According to r²SCAN, the (111) surface of HoSnGe [Cmcm] has a γ<sub>surf</sub> of 0.87 J m-2.

According to r²SCAN, a (010)-oriented surface of Li<sub>2</sub>Mo<sub>2</sub>Se<sub>3</sub> [P-1] has a γ<sub>surf</sub> of 0.33 J m-2.

According to r²SCAN, a (21-31)-oriented surface of CoFe<sub>3</sub>Zr<sub>2</sub> [R-3m] has a γ<sub>surf</sub> of 2.42 J m-2.

According to r²SCAN, the (01-12) surface of ThB2C [R-3m] has a γ<sub>surf</sub> of 1.68 J m-2.